[r2SCAN] W3MoSO7 [Pm] (remark: doubtful: it includes the strain energy of another functional's geometry): alloy formation enthalpy from the Pmm2 parent compounds W3MoS8 and W3MoO8 = 31.82 meV atom⁻¹